First-principles data

Formula; Space group; measured; Method; Remark; Result
thortveitite-type Ca2As2O7; -; -; HSE; -; "calculated Eg (direct) 5.76 eV; calculated electronic band gap Eg with SOC included 5.76 eV; mass density 3.56 g/cm^3; formation energy ΔEcp relative to the most competing phases -17 meV/atom"
trigonal In2Ga4O9 (indium gallium oxide); P-3c1, No. 165; -; HSE; -; "calculated Eg (direct) 3.82 eV; mass density 6.82 g/cm^3; formation energy ΔEcp relative to the most competing phases 65 meV/atom"
Gd3GaO6; Cmc21; -; HSE; -; "calculated Eg (direct) 5.41 eV; calculated electronic band gap Eg with SOC included 5.24 eV"
orthorhombic SrYScTe4 (strontium yttrium scandium telluride); Pnma, No. 62; -; HSE; -; "calculated Eg (direct) 1.29 eV; calculated electronic band gap Eg with SOC included 1.08 eV"
La3Sc2Ga3O12; Ia-3d; -; HSE; -; "calculated Eg (direct) 5.04 eV; calculated electronic band gap Eg with SOC included 5.01 eV; mass density 5.68 g/cm^3; formation energy ΔEcp relative to the most competing phases -46 meV/atom"
rhombohedral LuSb3O6; R-3, No. 148; -; HSE; -; "calculated Eg (direct) 3.79 eV; calculated electronic band gap Eg with SOC included 3.59 eV"
double perovskite Ca2InTaO6; -; -; HSE; -; "calculated Eg (direct) 5.90 eV; calculated electronic band gap Eg with SOC included 5.66 eV"
tetragonal Cu2ZnO4 (copper zinc oxide); I4_1/a, No. 88; -; r2SCAN+U; -; calculated Eg (direct) 0.91 eV
monoclinic Dy2SiO5; C2/c, No. 15; -; PBE0; 4f levels left out; calculated Eg (direct) 7.09 eV
hexagonal AlS (aluminum sulfide); P6_3/mmc, No. 194; -; HSE06+D3; -; "calculated Eg (direct) 3.11 eV; mass density 2.35 g/cm^3; formation energy ΔEcp relative to the most competing phases 77 meV/atom"
orthorhombic GaAl2P3 (gallium aluminum phosphide); Imm2, No. 44; -; HSE; -; calculated Eg (direct) 2.60 eV
KIO3; R3c; KIO3 (P1): optical gap = 4.02 eV (single crystal, 298 K, optical absorption edge); HSE; -; calculated Eg (direct) 4.08 eV